Simulation summary

| formula | space group | functional | formation energy per atom [eV/atom] |
|---|---|---|---|
| Sn3PtS8 | P-3m1 | vdW-DF2 | -0.42 |